Computed values

We ran PET-OMAD-S (machine-learned potential) on a nanosheet of ordered Hf0.5Zr0.5Te0.25SSe0.75 and found that its mixing enthalpy ΔH_mix with respect to Hf2Zr2S5Se3 and Hf2Zr2Te5Se3 in the same 2D structure is -1.848 meV/atom.